Calculations on LiIO₃ (lithium iodate) (space group P6₃, hexagonal) with revPBE yield a static dielectric constant κ of 7.7. In the lab, it shows a static permittivity of 6.6 (for longitudinal-wave transducer element).